Simulation summary

Q: What does DD-PBE0 on HSE06 geometries give for a Mg–Cl defect pair (MgSi–ClC) in 4H-SiC (P6₃mc) (4H polytype, charge 0, spin 1/2, on the hexagonal site of C and the quasi-cubic site of Si, about C1 symmetry, nucleus: Si with 3 C at 1.83 Å, 1 Cl at 2.47 Å and 3 Si at 2.61 to 2.64 Å, with the most spin) (remark: the isotropic part lacks core polarization)?
A: The isotropic ²⁹Si hyperfine coupling a is -99.9 MHz and the axial ²⁹Si hyperfine coupling b (A∥ = a + 2b) is -45.7 MHz.